{"formula": "gas-phase dissociative electron attachment e⁻ + LaCl3(NHMe2) → LaCl2(NHMe2)⁻ + Cl", "xc": "PBE0-D3(BJ)//ωB97X-D3(BJ)", "remark": "not checked against measurements", "0 K thermochemical threshold energy [eV]": 4.90}
{"formula": "gas-phase dissociative electron attachment e⁻ + SnCl3(OMe) → SnCl2(OMe)⁻ + Cl", "xc": "PBE0-D3(BJ)//ωB97X-D3(BJ)", "remark": "not checked against measurements", "0 K thermochemical threshold energy [eV]": -0.19}
{"formula": "dissociative electron attachment to gas-phase InCl₂(NH₂) forming NH₂⁻ and InCl₂", "xc": "r2SCAN-D4//ωB97X-D3(BJ)", "remark": "not checked against measurements", "0 K thermochemical threshold energy [eV]": 2.15}
{"formula": "gas-phase dissociative ionization e⁻ + IrCp(NMe3) → Ir(NMe3) + Cp⁺ + 2 e⁻", "xc": "r2SCAN-D4//ωB97X-D3(BJ)", "remark": "not checked against measurements", "0 K thermochemical threshold energy [eV]": 11.68}
{"formula": "gas-phase ion-pair formation e⁻ + MeNHNH2 → NH2NHCH2⁺ + H⁻ + e⁻", "case": "parent molecule: methylhydrazine", "xc": "CCSD(T)//ωB97X-D3(BJ)", "remark": "not checked against measurements", "0 K thermochemical threshold energy [eV]": 9.15}
{"formula": "the gas-phase dissociative ionization e⁻ + NtBu → tBu + N⁺ + 2 e⁻", "case": "parent molecule: tert-butylnitrene", "xc": "CCSD(T)//ωB97X-D3(BJ)", "remark": "not checked against measurements", "0 K thermochemical threshold energy [eV]": 17.48}
{"formula": "gas-phase ion-pair formation e⁻ + SnMe2(NH2) → SnMe(NH2)⁺ + CH3⁻ + e⁻", "xc": "r2SCAN-D4//ωB97X-D3(BJ)", "remark": "not checked against measurements", "0 K thermochemical threshold energy [eV]": 9.19}
{"formula": "gas-phase ion-pair formation e⁻ + ZrCpBr2 → ZrCpBr⁺ + Br⁻ + e⁻", "xc": "r2SCAN-D4//ωB97X-D3(BJ)", "remark": "not checked against measurements", "0 K thermochemical threshold energy [eV]": 7.57}
{"formula": "gas-phase ion-pair process e⁻ + RhF(NH₂) → RhF⁺ + NH₂⁻ + e⁻", "xc": "ωB97M-V//ωB97X-D3(BJ)", "remark": "not checked against measurements; a ground state's spin is unsure", "0 K thermochemical threshold energy [eV]": 11.18}
{"formula": "gas-phase dissociative ionization e⁻ + LaMe → La⁺ + CH3 + 2 e⁻", "xc": "PBE0-D3(BJ)//ωB97X-D3(BJ)", "remark": "not checked against measurements; an atom's spin-orbit lowering may be too small", "0 K thermochemical threshold energy [eV]": 8.12}
{"formula": "gas-phase ion-pair process e⁻ + CuF(NH₂) → CuF⁺ + NH₂⁻ + e⁻", "xc": "r2SCAN-D4//ωB97X-D3(BJ)", "remark": "not checked against measurements", "0 K thermochemical threshold energy [eV]": 12.84}
{"formula": "the gas-phase dissociative ionization e⁻ + InH2(NHMe) → InH(NHMe) + H⁺ + 2 e⁻", "xc": "r2SCAN-D4//ωB97X-D3(BJ)", "remark": "not checked against measurements", "0 K thermochemical threshold energy [eV]": 16.54}
{"formula": "gas-phase dissociative ionization e⁻ + HfMe2 → HfMe⁺ + CH3 + 2 e⁻", "xc": "PBE0-D3(BJ)//ωB97X-D3(BJ)", "remark": "not checked against measurements; the spin-orbit correction may lower a closed shell slightly too much", "0 K thermochemical threshold energy [eV]": 9.41}
{"formula": "gas-phase dissociative electron attachment e⁻ + iPrOH → OiPr + H⁻", "case": "parent molecule: isopropanol", "xc": "r2SCAN-D4//ωB97X-D3(BJ)", "remark": "not checked against measurements", "0 K thermochemical threshold energy [eV]": 3.54}
{"formula": "the gas-phase dissociative electron attachment e⁻ + iPrCpH → C5H5 (SMILES [C]1=CC=CC1) + iPr⁻", "case": "parent molecule: 1-isopropylcyclopentadiene", "xc": "r2SCAN-D4//ωB97X-D3(BJ)", "remark": "not checked against measurements", "0 K thermochemical threshold energy [eV]": 4.47}
{"formula": "gas-phase dissociative ionization e⁻ + La(iPrCp)3 → La(iPrCp)2 + iPrCp⁺ (rearranged) + 2 e⁻", "xc": "B2GP-PLYP-D3(BJ)//ωB97X-D3(BJ)", "remark": "not checked against measurements", "0 K thermochemical threshold energy [eV]": 11.57}